DFT (PBEsol) run on Sr2SbH (P4/mmm), on the lattice of Sr2SbF finished: avg. NN distance rNN = 2.765 Å, ⟨dNN⟩ (H site, 4-fold coordination) = 2.564 Å
r2SCAN meta-GGA run on orthorhombic HfWO4 (Cmmm), uniaxially strained by -3% along [001], zero transverse strain finished: avg. NN distance rNN = 2.013 Å, shortest bond length from W to its first coordination sphere = 1.985 Å, longest W–neighbour distance in the first coordination sphere = 2.044 Å
r2SCAN meta-GGA run on CdSiP2 (I-42d), on the lattice of CdGeP2 finished: avg. NN distance rNN = 2.375 Å, ⟨dNN⟩ (Si site, 4-fold coordination) = 2.294 Å
DFT (PBE) run on cubic RhGe (Pm-3m), +4.5% shear, axes [110] and [001] finished: avg. NN distance rNN = 2.613 Å, shortest bond length from Rh to its first coordination sphere = 2.613 Å, longest Rh–neighbour distance in the first coordination sphere = 2.726 Å
DFT (PBE) run on tetragonal Ni2AuSn (P4/mmm), (001) biaxial strain, ε∥ = +3.6%, ε⊥ = 0 finished: avg. NN distance rNN = 2.766 Å, shortest bond length from Au to its first coordination sphere = 2.766 Å, longest Au–neighbour distance in the first coordination sphere = 3.029 Å
DFT (PBE) run on Ir2PtNiSi4 (Pm), +2.4% uniaxial strain along [100], other dimensions held finished: avg. NN distance rNN = 2.404 Å, shortest bond length from Si to its first coordination sphere = 2.382 Å, longest Si–neighbour distance in the first coordination sphere = 2.848 Å
DFT (PBEsol) run on GeSSe, 2D sheet, in-plane εxx = εyy = -1% finished: avg. NN distance rNN = 2.454 Å, distance between the outermost atomic planes = 2.929 Å, shortest bond length from Ge to its first coordination sphere = 2.419 Å, longest Ge–neighbour distance in the first coordination sphere = 2.522 Å
DFT (PBE) run on tetragonal RuNiAl2 (P4/mmm), (001) biaxial strain, ε∥ = +3%, ε⊥ = 0 finished: avg. NN distance rNN = 2.608 Å, shortest bond length from Al to its first coordination sphere = 2.604 Å, longest Al–neighbour distance in the first coordination sphere = 3.092 Å
DFT (PBEsol) run on SiSn (Cm), +2% biaxial strain in the (001) plane, other dimensions held finished: avg. NN distance rNN = 2.542 Å, shortest bond length from Sn to its first coordination sphere = 2.610 Å, longest Sn–neighbour distance in the first coordination sphere = 2.847 Å
DFT (PBEsol) run on scheelite HfGeO4, (001) biaxial strain, ε∥ = +3%, ε⊥ = 0 finished: avg. NN distance rNN = 1.871 Å, shortest bond length from Ge to its first coordination sphere = 1.811 Å, longest Ge–neighbour distance in the first coordination sphere = 1.811 Å
DFT (PBEsol) run on trigonal InGaNAs (P3m1), (0001) biaxial strain, ε∥ = +2%, ε⊥ = 0 finished: avg. NN distance rNN = 2.218 Å, shortest bond length from Ga to its first coordination sphere = 1.923 Å, longest Ga–neighbour distance in the first coordination sphere = 2.472 Å
DFT (PBEsol) run on NbSSe, 2D sheet finished: avg. NN distance rNN = 2.500 Å, distance between the outermost atomic planes = 3.223 Å, cell parameter a = 3.361 Å, ⟨dNN⟩ (Nb site, 6-fold coordination) = 2.524 Å